Simulation summary

r2SCAN+rVV10 run on bare TiN(100), N atom (in C2H6N; bonded to 2 C, and to Ti of the surface) of the adsorbed product of the step SiMe3(NMe2) → SiMe3* + NMe2*, coverage 0.86 per nm² (remark: the product may have lower forms) finished: bonded N–C distance = 1.44 Å, adsorbate–surface N–Ti bond length = 1.97 Å, Δz above the uppermost heavy atom of the adsorbate-free surface = 2.1 Å